With GGA-PBE, we obtain for a neutral vacancy on the phosphorus sublattice in ZnGePAs (R3m, #160) (28-atom cell, from the pure elements) a formation energy of 1.1 eV.